DFT results

Crystal	Space group	System	Functional	Remark	Result
α-PbO2-type titanium(IV) oxide	-	+1% biaxial strain in the (010) plane	GFN1-xTB (tight binding)	-	energy relative to the unstrained cell 1.611 meV/atom; mean in-plane stress, positive in tension 2.801 GPa
rhombohedral W3MoO12	R-3	-	revPBE	doubtful: it includes the strain energy of another functional's geometry	formation energy -1.93 eV per atom
rhombohedral Ga3B2As4Sb	R3m	+2% biaxial strain in the (0001) plane	DFT (PBE)	-	lattice constant a 3.948 Å; lattice constant c 47.78 Å; density 5.037 g/cm³; mean distance to the nearest neighbour 2.304 Å; shortest distance from B to its first shell of neighbours 2.078 Å; longest distance from B to its first shell of neighbours 2.364 Å
trigonal Nb3MoS7Se	P3m1	-	revPBE	doubtful	density of states within about 0.4 eV of the Fermi level 0.522 states/eV per atom